First-principles data

P63/mmc NbSe2(0001) on Pnma NiGe(001) by r2SCAN+rVV10 => work of separation 1.26 J/m², shortest distance across 2.42 Å, contact potential 1.16 eV